Simulation summary

## reduced-density amorphous InGaZnO<sub>4</sub> (ρ = 4.75 g cm⁻³), O atom (neighbours In at 2.08 Å (which has 4 O), In at 2.10 Å (5 O), In at 2.23 Å (5 O), In at 2.56 Å (6 O)), non-defective cell, melt-quench realization 1
DFT (r2SCAN) results
remark: not checked against measurements; a learned potential made the glass
initial-state O 1s binding-energy shift (relative to its element's mean in the defect-free film): 0.19 eV